DFT results

r2SCAN run on AgLaP4O12 [P2_1/c, no. 14] finished: mean atoms-in-molecules (AIM) charge on Ag = 0.76 e, mean atoms-in-molecules (AIM) charge on La = 2.38 e, mean atoms-in-molecules (AIM) charge on P = 3.88 e, mean atoms-in-molecules (AIM) charge on O = -1.55 e